Crystal; Space group; Case; Functional; Remark; Result
LaPdSb; P63/mmc, #194; spin polarization neglected; r2SCAN meta-GGA; -; energy of formation -1.3 eV/atom
U2Sb; Pnma, #62; -; r2SCAN meta-GGA; -; net moment 0.9 μB/atom
perovskite BaSnO3; -; -; the RPA on formation and cohesion (on PBEsol's orbitals); from white Sn; formation energy by the RPA -2.47 eV per atom
Y2NiAs2; P63/mmc, #194; -; DFT (PBE); -; "density 6.16 g/cm³; energy above competing phases 8 meV/atom; cohesive energy 5.08 eV/atom; states at Fermi level 0.30 per eV per atom"
CaHfO3; R-3; -; HSE06 hybrid DFT; -; "calculated least direct gap 6.75 eV; density 6.54 g/cm³; energy above competing phases 18 meV/atom"
RaPa2O6; P4/mmm, #123; -; r2SCAN meta-GGA; -; net moment 0.0 μB/atom
CoNiPd2; I4/mmm; -; r2SCAN meta-GGA; -; "density 10.54 g/cm³; energy above competing phases 79 meV/atom; cohesive energy 4.34 eV/atom; states at Fermi level 1.17 per eV per atom"
cubic ScH3; -; -; r2SCAN meta-GGA; -; "density 2.98 g/cm³; energy above competing phases 114 meV/atom; cohesive energy 3.25 eV/atom; states at Fermi level 0.19 per eV per atom"